DFT results

[r2SCAN meta-GGA] ordered W0.5Mo0.5O3 (P1), treated as non-magnetic: ρ = 5.79 g/cc, E_coh = 6.00 eV atom⁻¹
[r2SCAN meta-GGA] B3O6Y (Ibam): ρ = 3.69 g/cc, decomposition energy (negative if stable) = 0 meV/atom, E_coh = 6.94 eV atom⁻¹